Relaxed structures from a DFT study of Sn at the coincidence interface of Mo(110) with N-terminated wurtzite AlN(000-1)

They can include metastable forms and reference structures, such as a clean host or a free molecule. Learned potentials proposed many of the starting structures, and made any amorphous part.

A periodic cell (Al40Mo71N40Sn), relaxed in r2SCAN with the first 32 atoms held:
152
Lattice="-2.7286 7.7175 0 -10.9142 0 0 -1.0442 -0.6612 23.7837" pbc="T T T"
N -10.884 4.419 20.343
N -5.427 4.419 20.343
N -8.123 -0.19 20.369
N -2.667 -0.19 20.369
N -10.875 1.337 20.422
N -5.418 1.337 20.422
N -8.164 2.907 20.392
N -2.707 2.907 20.392
N -13.583 5.993 20.377
N -8.126 5.993 20.377
Al -9.059 1.349 21.027
Al -3.602 1.349 21.027
Al -11.819 2.879 21.017
Al -6.362 2.879 21.017
Al -9.093 4.477 21.002
Al -3.636 4.477 21.002
Al -11.752 5.965 21.004
Al -6.295 5.965 21.004
Al -11.789 -0.212 21.061
Al -6.333 -0.212 21.061
Mo -10.664 1.088 23.52
Mo -5.207 1.088 23.52
Mo -7.94 1.014 23.633
Mo -2.483 1.014 23.633
Mo -8.805 3.602 23.628
Mo -3.348 3.602 23.628
Mo -9.786 6.134 23.608
Mo -4.329 6.134 23.608
Mo -11.526 3.683 23.651
Mo -6.069 3.683 23.651
Mo -12.526 6.201 23.652
Mo -7.07 6.201 23.652
Mo -10.532 0.434 2.01
Mo -7.817 0.426 1.991
Mo -5.078 0.429 2.009
Mo -2.359 0.425 1.987
Mo -11.424 2.984 1.997
Mo -8.711 2.984 2.006
Mo -5.968 2.983 1.996
Mo -3.256 2.981 2.006
Mo -12.357 5.562 2.016
Mo -9.615 5.575 2.03
Mo -6.902 5.56 2.019
Mo -4.154 5.574 2.028
Mo -9.626 1.7 4.229
Mo -6.903 1.705 4.235
Mo -4.168 1.702 4.216
Mo -1.439 1.706 4.231
Mo -10.532 4.28 4.233
Mo -7.808 4.267 4.223
Mo -5.081 4.274 4.237
Mo -2.342 4.271 4.232
Mo -5.993 6.85 4.232
Mo -11.447 6.852 4.232
Mo -8.72 6.853 4.231
Mo -3.26 6.851 4.223
Mo -2.353 0.415 6.421
Mo -11.45 2.987 6.44
Mo -5.994 2.985 6.444
Mo -4.164 5.549 6.445
Mo -6.906 5.552 6.447
Mo -10.528 0.409 6.453
Mo -7.813 0.416 6.466
Mo -5.098 0.424 6.451
Mo -8.724 2.993 6.47
Mo -3.275 2.993 6.452
Mo -12.356 5.556 6.461
Mo -9.637 5.552 6.463
Mo -1.433 1.745 8.579
Mo -6.012 6.792 8.573
Mo -9.658 1.698 8.687
Mo -6.948 1.696 8.703
Mo -4.203 1.696 8.668
Mo -10.533 4.292 8.701
Mo -7.819 4.253 8.677
Mo -5.077 4.269 8.672
Mo -2.355 4.268 8.662
Mo -8.723 6.839 8.698
Mo -3.253 6.833 8.675
Mo -11.431 6.858 8.71
Sn -2.37 0.437 10.736
Mo -5.228 0.378 10.842
Mo -4.086 5.466 10.849
Mo -10.534 0.322 10.934
Mo -7.791 0.466 10.868
Mo -11.585 2.972 10.896
Mo -8.837 2.976 10.889
Mo -6.116 3.003 10.922
Mo -3.428 3.035 10.929
Mo -9.588 5.458 10.883
Mo -12.207 5.601 10.895
Mo -6.729 5.607 10.859
N -6.362 -0.147 12.839
N -9.025 1.348 12.766
N -3.591 1.394 12.939
N -9.073 4.424 12.872
N -3.604 4.424 12.883
N -0.827 -0.177 13.001
N -11.764 2.895 13.025
N -6.311 2.919 13.025
N -11.809 5.948 13.014
N -6.353 5.978 13
Al -8.158 -0.212 13.518
Al -2.673 -0.181 13.528
Al -10.846 1.368 13.539
Al -5.401 1.381 13.526
Al -8.103 2.905 13.531
Al -10.863 4.426 13.534
Al -5.404 4.453 13.531
Al -13.601 5.971 13.536
Al -8.156 5.992 13.478
Al -2.642 2.906 13.576
N -8.137 -0.174 15.399
N -2.675 -0.178 15.418
N -5.402 1.347 15.415
N -10.834 1.361 15.425
N -8.142 2.898 15.408
N -2.673 2.905 15.448
N -10.85 4.444 15.434
N -5.395 4.445 15.432
N -13.6 5.974 15.428
N -8.156 5.993 15.383
Al -6.33 -0.186 16.004
Al -0.863 -0.186 15.998
Al -9.05 1.36 16.03
Al -3.601 1.356 16.018
Al -11.772 2.898 16.018
Al -6.323 2.896 16
Al -3.601 4.446 16.033
Al -9.055 4.45 16.009
Al -11.788 5.985 15.995
Al -6.336 5.991 15.983
N -11.79 -0.184 17.889
N -6.335 -0.188 17.889
N -9.067 1.357 17.913
N -3.617 1.356 17.909
N -11.798 2.885 17.907
N -6.346 2.884 17.895
N -9.059 4.447 17.894
N -3.609 4.447 17.911
N -11.791 5.991 17.884
N -6.341 5.99 17.877
Al -8.135 -0.19 18.49
Al -2.68 -0.189 18.482
Al -10.875 1.345 18.51
Al -5.419 1.346 18.507
Al -8.15 2.905 18.5
Al -2.695 2.902 18.499
Al -10.877 4.438 18.468
Al -5.426 4.438 18.467
Al -13.596 5.994 18.488
Al -8.138 5.992 18.488

A slab (Al40Mo72N40Sn, net moment 4.3 μB), relaxed in r2SCAN with the first 32 atoms held:
153
Lattice="-2.7286 7.7175 0 -10.9142 0 0 0 0 34.56" pbc="T T F"
N -8.164 2.907 13.831
N -2.707 2.907 13.831
N -10.884 4.419 13.782
N -5.427 4.419 13.782
N -8.126 5.993 13.817
N -2.669 5.993 13.817
N -10.852 7.528 13.809
N -5.396 7.528 13.809
N -10.875 1.337 13.861
N -5.418 1.337 13.861
Al -9.093 4.477 14.441
Al -3.636 4.477 14.441
Al -11.752 5.965 14.443
Al -6.295 5.965 14.443
Al -9.059 1.349 14.467
Al -3.602 1.349 14.467
Al -11.819 2.879 14.457
Al -6.362 2.879 14.457
Al -9.062 7.506 14.5
Al -3.604 7.506 14.5
Mo -10.664 1.088 16.959
Mo -5.207 1.088 16.959
Mo -9.786 6.134 17.048
Mo -4.329 6.134 17.048
Mo -7.94 1.014 17.072
Mo -2.483 1.014 17.072
Mo -8.805 3.602 17.067
Mo -3.348 3.602 17.067
Mo -11.526 3.683 17.09
Mo -6.069 3.683 17.09
Mo -12.526 6.201 17.091
Mo -7.07 6.201 17.091
Sn -10 5.97 4.809
N -9.133 4.552 6.392
N -11.677 6.004 6.394
N -9.134 7.451 6.381
N -6.365 2.902 6.47
N -3.586 7.529 6.501
N -3.641 1.336 6.596
N -9.077 1.396 6.643
N -11.806 2.915 6.572
N -3.591 4.457 6.599
N -6.346 5.979 6.649
Al -5.525 1.334 6.838
Al -8.142 3.013 6.845
Al -2.601 6.045 6.847
Al -10.939 1.368 6.932
Al -5.438 4.372 6.945
Al -5.337 7.519 6.947
Al -2.644 2.889 6.971
Al -10.902 4.411 7.035
Al -8.175 6.004 7.046
Al -10.872 7.544 7.056
N -5.424 1.324 8.833
N -8.17 2.921 8.848
N -2.651 5.964 8.842
N -10.857 1.351 8.905
N -2.714 2.884 8.906
N -10.87 4.449 8.947
N -5.403 4.447 8.89
N -8.14 5.986 8.934
N -10.87 7.545 8.942
N -5.42 7.527 8.891
Al -3.637 1.343 9.426
Al -9.072 1.382 9.442
Al -11.801 2.884 9.409
Al -6.349 2.881 9.353
Al -3.598 4.449 9.422
Al -6.327 5.984 9.443
Al -3.588 7.513 9.375
Al -9.07 4.44 9.456
Al -11.793 5.987 9.454
Al -9.06 7.535 9.457
N -6.351 2.88 11.321
N -3.612 4.448 11.346
N -3.609 7.521 11.323
N -3.628 1.35 11.357
N -9.075 1.365 11.369
N -11.815 2.88 11.353
N -9.069 4.446 11.367
N -11.802 5.991 11.363
N -6.337 5.984 11.353
N -9.066 7.532 11.362
Al -10.884 1.342 11.896
Al -5.426 1.351 11.913
Al -8.151 2.904 11.906
Al -2.704 2.899 11.897
Al -10.889 4.428 11.879
Al -5.427 4.426 11.872
Al -8.14 5.99 11.903
Al -2.692 5.991 11.9
Al -10.873 7.535 11.899
Al -5.407 7.528 11.89
Mo -9.752 2.329 19.231
Mo -7.005 2.326 19.226
Mo -4.295 2.329 19.231
Mo -1.548 2.326 19.226
Mo -7.94 4.907 19.246
Mo -2.482 4.907 19.246
Mo -11.582 7.488 19.214
Mo -8.84 7.492 19.232
Mo -6.125 7.488 19.214
Mo -3.383 7.492 19.232
Mo -10.651 4.918 19.254
Mo -5.194 4.918 19.253
Mo -10.658 1.049 21.461
Mo -5.201 1.049 21.461
Mo -7.93 1.052 21.461
Mo -2.473 1.052 21.461
Mo -11.569 3.624 21.467
Mo -8.837 3.618 21.464
Mo -6.112 3.624 21.466
Mo -3.38 3.618 21.464
Mo -12.481 6.197 21.467
Mo -9.754 6.201 21.463
Mo -7.024 6.197 21.467
Mo -4.297 6.201 21.463
Mo -9.748 2.339 23.698
Mo -7.021 2.336 23.695
Mo -4.291 2.339 23.698
Mo -1.564 2.336 23.695
Mo -10.659 4.907 23.699
Mo -7.932 4.913 23.697
Mo -5.202 4.907 23.699
Mo -2.475 4.913 23.697
Mo -11.569 7.484 23.696
Mo -8.842 7.483 23.696
Mo -6.112 7.484 23.696
Mo -3.385 7.483 23.696
Mo -10.66 1.052 25.938
Mo -7.931 1.051 25.939
Mo -5.203 1.052 25.938
Mo -2.474 1.051 25.939
Mo -11.569 3.625 25.938
Mo -8.84 3.622 25.938
Mo -6.112 3.625 25.938
Mo -3.383 3.622 25.938
Mo -12.479 6.196 25.937
Mo -9.75 6.197 25.939
Mo -7.022 6.196 25.937
Mo -4.293 6.197 25.939
Mo -9.751 2.34 28.063
Mo -7.021 2.338 28.063
Mo -4.294 2.34 28.063
Mo -1.564 2.338 28.063
Mo -10.659 4.909 28.063
Mo -7.931 4.911 28.064
Mo -5.202 4.909 28.063
Mo -2.474 4.911 28.064
Mo -11.57 7.483 28.063
Mo -8.84 7.481 28.063
Mo -6.113 7.483 28.063
Mo -3.383 7.481 28.063

A slab (Al40Mo72N40Sn, net moment 4.3 μB), relaxed in r2SCAN with the first 32 atoms held:
153
Lattice="-2.7286 7.7175 0 -10.9142 0 0 0 0 34.56" pbc="T T F"
N -8.164 2.907 13.831
N -2.707 2.907 13.831
N -10.884 4.419 13.782
N -5.427 4.419 13.782
N -8.126 5.993 13.817
N -2.669 5.993 13.817
N -10.852 7.528 13.809
N -5.396 7.528 13.809
N -10.875 1.337 13.861
N -5.418 1.337 13.861
Al -9.093 4.477 14.441
Al -3.636 4.477 14.441
Al -11.752 5.965 14.443
Al -6.295 5.965 14.443
Al -9.059 1.349 14.467
Al -3.602 1.349 14.467
Al -11.819 2.879 14.457
Al -6.362 2.879 14.457
Al -9.062 7.506 14.5
Al -3.604 7.506 14.5
Mo -10.664 1.088 16.959
Mo -5.207 1.088 16.959
Mo -9.786 6.134 17.048
Mo -4.329 6.134 17.048
Mo -7.94 1.014 17.072
Mo -2.483 1.014 17.072
Mo -8.805 3.602 17.067
Mo -3.348 3.602 17.067
Mo -11.526 3.683 17.09
Mo -6.069 3.683 17.09
Mo -12.526 6.201 17.091
Mo -7.07 6.201 17.091
Sn -7.272 1.371 4.806
N -8.95 1.351 6.387
N -6.406 2.792 6.384
N -9.136 7.608 6.39
N -3.642 4.399 6.505
N -9.076 4.451 6.54
N -3.59 7.517 6.487
N -3.62 1.328 6.647
N -11.775 2.867 6.606
N -6.363 5.964 6.581
N -11.816 5.971 6.666
Al -10.787 1.28 6.842
Al -5.431 4.335 6.846
Al -2.775 5.949 6.9
Al -8.238 6.017 6.866
Al -5.338 7.504 6.941
Al -5.449 1.341 7.047
Al -2.707 2.928 6.961
Al -8.177 2.952 7.019
Al -10.815 4.426 6.98
Al -10.875 7.538 7.064
N -10.836 1.365 8.839
N -5.451 4.42 8.843
N -5.411 1.357 8.935
N -8.141 2.896 8.932
N -2.675 2.87 8.899
N -10.891 4.436 8.919
N -8.147 6.024 8.853
N -2.679 5.974 8.881
N -10.873 7.525 8.95
N -5.418 7.521 8.883
Al -11.785 2.873 9.43
Al -3.626 4.434 9.365
Al -9.06 4.463 9.39
Al -6.349 5.975 9.4
Al -3.589 7.534 9.366
Al -3.602 1.34 9.452
Al -9.067 1.365 9.46
Al -6.348 2.898 9.456
Al -11.813 5.974 9.452
Al -9.059 7.528 9.465
N -3.623 4.44 11.32
N -9.071 4.456 11.336
N -6.341 5.982 11.332
N -3.609 7.531 11.318
N -3.617 1.349 11.37
N -9.082 1.355 11.377
N -11.805 2.876 11.358
N -6.349 2.884 11.373
N -11.804 5.983 11.362
N -9.066 7.529 11.367
Al -10.885 1.338 11.915
Al -5.419 1.346 11.92
Al -8.164 2.91 11.9
Al -2.702 2.905 11.896
Al -10.881 4.431 11.877
Al -5.424 4.436 11.88
Al -8.141 5.987 11.899
Al -2.698 5.986 11.882
Al -10.874 7.526 11.902
Al -5.406 7.522 11.887
Mo -9.752 2.329 19.231
Mo -7.005 2.326 19.226
Mo -4.294 2.329 19.231
Mo -1.548 2.326 19.226
Mo -7.94 4.907 19.246
Mo -2.482 4.907 19.246
Mo -11.583 7.488 19.214
Mo -8.84 7.492 19.232
Mo -6.125 7.488 19.214
Mo -3.383 7.492 19.232
Mo -10.651 4.918 19.253
Mo -5.194 4.918 19.253
Mo -10.658 1.05 21.461
Mo -5.201 1.05 21.461
Mo -7.931 1.052 21.461
Mo -2.473 1.052 21.461
Mo -11.569 3.624 21.466
Mo -8.837 3.618 21.464
Mo -6.112 3.624 21.466
Mo -3.38 3.618 21.464
Mo -12.481 6.197 21.467
Mo -9.754 6.201 21.463
Mo -7.024 6.197 21.467
Mo -4.297 6.201 21.463
Mo -9.748 2.339 23.698
Mo -7.021 2.336 23.695
Mo -4.291 2.339 23.698
Mo -1.564 2.336 23.695
Mo -10.66 4.907 23.699
Mo -7.932 4.913 23.697
Mo -5.202 4.907 23.699
Mo -2.474 4.913 23.697
Mo -11.569 7.484 23.697
Mo -8.842 7.483 23.696
Mo -6.112 7.484 23.697
Mo -3.385 7.483 23.696
Mo -10.66 1.052 25.938
Mo -7.931 1.051 25.94
Mo -5.203 1.052 25.938
Mo -2.474 1.051 25.94
Mo -11.569 3.626 25.938
Mo -8.84 3.622 25.939
Mo -6.112 3.626 25.938
Mo -3.383 3.622 25.939
Mo -12.48 6.196 25.938
Mo -9.75 6.197 25.939
Mo -7.022 6.196 25.938
Mo -4.293 6.197 25.939
Mo -9.751 2.34 28.064
Mo -7.021 2.338 28.064
Mo -4.294 2.34 28.064
Mo -1.564 2.338 28.063
Mo -10.659 4.909 28.063
Mo -7.931 4.911 28.064
Mo -5.202 4.909 28.063
Mo -2.474 4.911 28.064
Mo -11.57 7.483 28.063
Mo -8.84 7.481 28.063
Mo -6.113 7.483 28.063
Mo -3.383 7.481 28.063

A slab (Al40Mo72N40Sn, net moment 4.4 μB), relaxed in r2SCAN with the first 32 atoms held:
153
Lattice="-2.7286 7.7175 0 -10.9142 0 0 0 0 34.56" pbc="T T F"
N -8.164 2.907 13.831
N -2.707 2.907 13.831
N -10.884 4.419 13.782
N -5.427 4.419 13.782
N -8.126 5.993 13.817
N -2.669 5.993 13.817
N -10.852 7.528 13.809
N -5.396 7.528 13.809
N -10.875 1.337 13.861
N -5.418 1.337 13.861
Al -9.093 4.477 14.441
Al -3.636 4.477 14.441
Al -11.752 5.965 14.443
Al -6.295 5.965 14.443
Al -9.059 1.349 14.467
Al -3.602 1.349 14.467
Al -11.819 2.879 14.457
Al -6.362 2.879 14.457
Al -9.062 7.506 14.5
Al -3.604 7.506 14.5
Mo -10.664 1.088 16.959
Mo -5.207 1.088 16.959
Mo -9.786 6.134 17.048
Mo -4.329 6.134 17.048
Mo -7.94 1.014 17.072
Mo -2.483 1.014 17.072
Mo -8.805 3.602 17.067
Mo -3.348 3.602 17.067
Mo -11.526 3.683 17.09
Mo -6.069 3.683 17.09
Mo -12.526 6.201 17.091
Mo -7.07 6.201 17.091
Sn -5.504 7.567 4.75
N -3.551 1.238 6.405
N -6.279 6.095 6.411
N -3.759 7.519 6.407
N -11.814 2.89 6.463
N -6.331 2.906 6.528
N -9.059 7.542 6.489
N -9.102 1.34 6.597
N -3.629 4.415 6.595
N -9.059 4.459 6.605
N -11.828 5.992 6.598
Al -10.977 1.344 6.875
Al -5.395 1.352 6.858
Al -2.662 2.818 6.881
Al -8.095 2.887 6.949
Al -10.921 4.378 6.934
Al -5.487 4.471 6.904
Al -2.762 6.041 6.923
Al -8.098 6.063 6.89
Al -10.805 7.524 6.939
Al -5.429 7.525 7.269
N -10.877 1.328 8.859
N -5.388 1.355 8.867
N -8.163 2.89 8.886
N -2.711 2.889 8.864
N -10.87 4.448 8.88
N -5.417 4.466 8.877
N -8.122 5.971 8.865
N -2.695 5.99 8.864
N -10.882 7.53 8.881
N -5.414 7.534 9.081
Al -9.084 1.35 9.424
Al -11.806 2.884 9.369
Al -6.329 2.887 9.369
Al -9.065 4.449 9.417
Al -3.614 4.437 9.41
Al -11.797 5.985 9.415
Al -9.05 7.532 9.37
Al -3.635 1.386 9.488
Al -6.353 5.961 9.488
Al -3.579 7.53 9.485
N -11.81 2.88 11.329
N -6.353 2.885 11.33
N -9.075 4.445 11.342
N -3.614 4.449 11.339
N -11.801 5.984 11.336
N -9.069 7.526 11.321
N -9.079 1.355 11.355
N -3.628 1.368 11.396
N -6.351 5.974 11.382
N -3.594 7.528 11.379
Al -5.437 1.346 11.905
Al -10.876 1.354 11.917
Al -8.156 2.903 11.892
Al -2.697 2.91 11.906
Al -10.887 4.429 11.87
Al -5.427 4.422 11.883
Al -8.157 5.99 11.902
Al -2.682 5.983 11.908
Al -10.868 7.528 11.885
Al -5.414 7.53 11.893
Mo -9.752 2.329 19.231
Mo -7.005 2.326 19.226
Mo -4.294 2.329 19.231
Mo -1.548 2.326 19.226
Mo -7.939 4.907 19.246
Mo -2.482 4.907 19.246
Mo -11.582 7.488 19.214
Mo -8.84 7.492 19.232
Mo -6.125 7.488 19.214
Mo -3.383 7.492 19.232
Mo -10.651 4.918 19.254
Mo -5.194 4.918 19.254
Mo -10.658 1.049 21.461
Mo -5.201 1.049 21.461
Mo -7.93 1.052 21.461
Mo -2.473 1.052 21.461
Mo -11.569 3.624 21.467
Mo -8.837 3.618 21.464
Mo -6.111 3.624 21.467
Mo -3.38 3.618 21.464
Mo -12.481 6.197 21.467
Mo -9.754 6.201 21.463
Mo -7.024 6.197 21.467
Mo -4.296 6.201 21.463
Mo -9.748 2.339 23.698
Mo -7.021 2.336 23.695
Mo -4.291 2.339 23.698
Mo -1.564 2.336 23.695
Mo -10.659 4.907 23.699
Mo -7.931 4.913 23.697
Mo -5.202 4.907 23.699
Mo -2.474 4.913 23.697
Mo -11.569 7.484 23.696
Mo -8.842 7.483 23.696
Mo -6.112 7.484 23.696
Mo -3.385 7.483 23.696
Mo -10.66 1.052 25.938
Mo -7.931 1.051 25.939
Mo -5.203 1.052 25.938
Mo -2.474 1.051 25.939
Mo -11.569 3.625 25.938
Mo -8.84 3.622 25.938
Mo -6.112 3.625 25.938
Mo -3.383 3.622 25.938
Mo -12.479 6.196 25.937
Mo -9.75 6.197 25.939
Mo -7.022 6.196 25.937
Mo -4.293 6.197 25.939
Mo -9.75 2.34 28.063
Mo -7.021 2.338 28.063
Mo -4.293 2.34 28.063
Mo -1.564 2.338 28.063
Mo -10.659 4.909 28.063
Mo -7.931 4.911 28.064
Mo -5.202 4.909 28.063
Mo -2.474 4.911 28.064
Mo -11.57 7.483 28.063
Mo -8.84 7.481 28.063
Mo -6.113 7.483 28.063
Mo -3.383 7.481 28.063

A slab (Al40Mo71N40Sn, net moment 6.3 μB), relaxed in r2SCAN with the first 32 atoms held:
152
Lattice="-2.7286 7.7175 0 -10.9142 0 0 0 0 34.56" pbc="T T F"
N -8.164 2.907 13.831
N -2.707 2.907 13.831
N -10.884 4.419 13.782
N -5.427 4.419 13.782
N -8.126 5.993 13.817
N -2.669 5.993 13.817
N -10.852 7.528 13.809
N -5.396 7.528 13.809
N -10.875 1.337 13.861
N -5.418 1.337 13.861
Al -9.093 4.477 14.441
Al -3.636 4.477 14.441
Al -11.752 5.965 14.443
Al -6.295 5.965 14.443
Al -9.059 1.349 14.467
Al -3.602 1.349 14.467
Al -11.819 2.879 14.457
Al -6.362 2.879 14.457
Al -9.062 7.506 14.5
Al -3.604 7.506 14.5
Mo -10.664 1.088 16.959
Mo -5.207 1.088 16.959
Mo -9.786 6.134 17.048
Mo -4.329 6.134 17.048
Mo -7.94 1.014 17.072
Mo -2.483 1.014 17.072
Mo -8.805 3.602 17.067
Mo -3.348 3.602 17.067
Mo -11.526 3.683 17.09
Mo -6.069 3.683 17.09
Mo -12.526 6.201 17.091
Mo -7.07 6.201 17.091
N -11.808 2.897 6.504
N -6.351 2.897 6.502
N -9.079 7.529 6.501
N -3.622 7.529 6.501
N -9.083 1.354 6.619
N -3.626 1.354 6.619
N -9.078 4.442 6.627
N -3.621 4.442 6.627
N -11.805 5.981 6.627
N -6.347 5.981 6.627
Al -10.947 1.353 6.898
Al -5.489 1.354 6.898
Al -8.088 2.897 6.956
Al -2.631 2.897 6.956
Al -10.915 4.377 6.964
Al -5.458 4.376 6.963
Al -8.186 6.047 6.956
Al -2.729 6.047 6.956
Al -10.816 7.528 6.954
Al -5.359 7.528 6.954
N -10.861 1.353 8.888
N -5.404 1.353 8.887
N -8.159 2.893 8.902
N -2.702 2.893 8.902
N -10.864 4.452 8.907
N -5.407 4.452 8.907
N -8.134 5.968 8.897
N -2.677 5.968 8.897
N -10.886 7.531 8.9
N -5.429 7.531 8.9
Al -9.081 1.353 9.442
Al -3.624 1.353 9.442
Al -11.793 2.887 9.399
Al -6.336 2.887 9.399
Al -9.064 4.439 9.444
Al -3.607 4.439 9.443
Al -11.794 5.987 9.441
Al -6.337 5.987 9.441
Al -9.06 7.531 9.393
Al -3.603 7.531 9.393
N -11.809 2.884 11.345
N -6.352 2.884 11.345
N -9.069 7.527 11.333
N -3.612 7.527 11.333
N -9.077 1.354 11.369
N -3.62 1.354 11.369
N -9.072 4.445 11.358
N -3.615 4.445 11.358
N -11.799 5.987 11.354
N -6.342 5.986 11.354
Al -10.883 1.344 11.902
Al -5.426 1.344 11.902
Al -8.157 2.901 11.903
Al -2.699 2.901 11.903
Al -10.887 4.431 11.88
Al -5.43 4.43 11.881
Al -8.147 5.993 11.896
Al -2.69 5.992 11.896
Al -10.867 7.529 11.895
Al -5.41 7.529 11.895
Mo -9.753 2.328 19.23
Mo -7.008 2.324 19.229
Mo -4.297 2.33 19.228
Mo -1.553 2.324 19.227
Mo -7.94 4.906 19.247
Mo -2.483 4.906 19.248
Mo -11.582 7.486 19.211
Mo -8.841 7.491 19.235
Mo -6.127 7.487 19.213
Mo -3.382 7.492 19.232
Mo -10.652 4.914 19.255
Mo -5.196 4.918 19.254
Mo -10.66 1.045 21.455
Mo -5.198 1.045 21.465
Mo -7.937 1.054 21.465
Mo -2.474 1.055 21.455
Mo -11.563 3.622 21.468
Mo -8.839 3.619 21.469
Mo -6.112 3.621 21.467
Mo -3.383 3.617 21.465
Mo -12.481 6.196 21.468
Mo -9.755 6.2 21.463
Mo -7.025 6.194 21.472
Mo -4.304 6.2 21.464
Mo -9.749 2.346 23.705
Mo -7.021 2.334 23.691
Mo -4.295 2.334 23.703
Mo -1.567 2.329 23.69
Mo -10.663 4.91 23.701
Mo -7.933 4.911 23.692
Mo -5.202 4.902 23.7
Mo -2.476 4.912 23.687
Mo -11.569 7.484 23.702
Mo -8.845 7.481 23.692
Mo -6.115 7.471 23.704
Mo -3.387 7.486 23.692
Mo -7.928 1.049 25.925
Mo -5.209 1.048 25.924
Mo -2.478 1.04 25.94
Mo -10.66 1.058 25.938
Mo -11.588 3.631 25.94
Mo -8.845 3.611 25.925
Mo -3.376 3.612 25.926
Mo -12.49 6.202 25.925
Mo -7.022 6.202 25.925
Mo -4.277 6.187 25.941
Mo -6.131 3.636 25.953
Mo -9.734 6.183 25.953
Mo -6.976 2.278 28.05
Mo -10.746 4.943 28.039
Mo -5.121 4.87 28.04
Mo -8.888 7.535 28.049
Mo -4.26 2.32 28.063
Mo -1.596 2.321 28.059
Mo -9.715 2.365 28.064
Mo -2.476 4.909 28.089
Mo -11.607 7.498 28.062
Mo -6.152 7.452 28.064
Mo -3.355 7.493 28.059
Sn -7.934 4.906 28.599

A slab (Al40Mo71N40Sn, net moment 4.3 μB), relaxed in r2SCAN with the first 32 atoms held:
152
Lattice="-2.7286 7.7175 0 -10.9142 0 0 0 0 34.56" pbc="T T F"
N -8.164 2.907 13.831
N -2.707 2.907 13.831
N -10.884 4.419 13.782
N -5.427 4.419 13.782
N -8.126 5.993 13.817
N -2.669 5.993 13.817
N -10.852 7.528 13.809
N -5.396 7.528 13.809
N -10.875 1.337 13.861
N -5.418 1.337 13.861
Al -9.093 4.477 14.441
Al -3.636 4.477 14.441
Al -11.752 5.965 14.443
Al -6.295 5.965 14.443
Al -9.059 1.349 14.467
Al -3.602 1.349 14.467
Al -11.819 2.879 14.457
Al -6.362 2.879 14.457
Al -9.062 7.506 14.5
Al -3.604 7.506 14.5
Mo -10.664 1.088 16.959
Mo -5.207 1.088 16.959
Mo -9.786 6.134 17.048
Mo -4.329 6.134 17.048
Mo -7.94 1.014 17.072
Mo -2.483 1.014 17.072
Mo -8.805 3.602 17.067
Mo -3.348 3.602 17.067
Mo -11.526 3.683 17.09
Mo -6.069 3.683 17.09
Mo -12.526 6.201 17.091
Mo -7.07 6.201 17.091
Sn -7.267 4.455 4.809
N -6.407 2.977 6.393
N -8.951 4.437 6.391
N -6.405 5.877 6.387
N -11.777 2.887 6.488
N -9.074 7.539 6.533
N -3.641 7.487 6.5
N -3.635 1.334 6.577
N -11.774 5.954 6.607
N -9.088 1.34 6.661
N -3.621 4.415 6.651
Al -10.788 4.365 6.845
Al -5.43 7.424 6.842
Al -10.96 1.32 6.899
Al -5.508 1.386 6.866
Al -2.61 2.873 6.941
Al -8.178 6.04 7.015
Al -2.707 6.016 6.956
Al -10.813 7.516 6.975
Al -8.148 2.906 7.066
Al -5.449 4.426 7.054
N -10.839 4.45 8.847
N -5.448 7.513 8.838
N -10.863 1.342 8.881
N -5.417 1.392 8.854
N -2.692 2.886 8.884
N -5.415 4.441 8.944
N -8.14 5.985 8.927
N -2.674 5.959 8.893
N -10.889 7.53 8.912
N -8.146 2.89 8.951
Al -3.622 1.343 9.407
Al -11.778 2.897 9.368
Al -3.599 4.428 9.446
Al -11.783 5.969 9.424
Al -6.346 5.994 9.45
Al -3.625 7.521 9.365
Al -9.06 7.55 9.389
Al -9.087 1.342 9.459
Al -6.335 2.89 9.47
Al -9.064 4.453 9.454
N -3.621 1.35 11.347
N -11.806 2.886 11.328
N -11.796 5.98 11.344
N -9.068 7.54 11.333
N -3.619 7.523 11.318
N -9.083 1.35 11.377
N -6.35 2.883 11.379
N -9.076 4.446 11.366
N -3.611 4.441 11.358
N -6.34 5.989 11.36
Al -10.891 1.341 11.895
Al -5.419 1.342 11.915
Al -8.164 2.899 11.911
Al -2.695 2.896 11.895
Al -10.889 4.428 11.884
Al -5.424 4.436 11.888
Al -8.149 5.998 11.893
Al -2.688 5.993 11.889
Al -10.867 7.526 11.892
Al -5.41 7.53 11.894
Mo -9.754 2.328 19.23
Mo -7.008 2.324 19.229
Mo -4.297 2.33 19.229
Mo -1.551 2.325 19.227
Mo -7.94 4.907 19.246
Mo -11.582 7.486 19.212
Mo -8.84 7.493 19.235
Mo -6.125 7.488 19.213
Mo -3.383 7.492 19.233
Mo -10.651 4.916 19.254
Mo -5.196 4.918 19.253
Mo -2.483 4.907 19.25
Mo -10.657 1.045 21.454
Mo -5.198 1.045 21.465
Mo -7.936 1.054 21.466
Mo -2.476 1.055 21.454
Mo -11.563 3.618 21.471
Mo -8.837 3.619 21.471
Mo -6.114 3.625 21.466
Mo -3.384 3.62 21.462
Mo -12.479 6.194 21.465
Mo -9.753 6.198 21.462
Mo -7.026 6.194 21.474
Mo -4.303 6.204 21.467
Mo -9.744 2.35 23.713
Mo -7.018 2.336 23.691
Mo -4.294 2.335 23.698
Mo -1.566 2.331 23.68
Mo -10.659 4.91 23.7
Mo -7.932 4.912 23.711
Mo -5.205 4.904 23.7
Mo -2.476 4.912 23.683
Mo -11.568 7.485 23.697
Mo -8.846 7.481 23.693
Mo -6.119 7.469 23.711
Mo -3.385 7.486 23.682
Mo -7.921 1.046 25.918
Mo -2.479 1.041 25.942
Mo -10.657 1.059 25.941
Mo -5.215 1.053 25.916
Mo -11.585 3.633 25.939
Mo -6.136 3.642 25.945
Mo -3.383 3.618 25.917
Mo -12.483 6.198 25.916
Mo -9.728 6.178 25.945
Mo -4.279 6.187 25.939
Mo -8.83 3.619 25.952
Mo -7.035 6.196 25.952
Mo -9.767 2.291 28.007
Mo -10.72 4.877 28.013
Mo -5.144 4.938 28.015
Mo -6.098 7.528 28.007
Mo -6.958 2.239 28.054
Mo -1.605 2.337 28.052
Mo -4.301 2.382 28.055
Mo -2.476 4.91 28.068
Mo -11.564 7.438 28.055
Mo -3.345 7.479 28.052
Mo -8.905 7.576 28.053
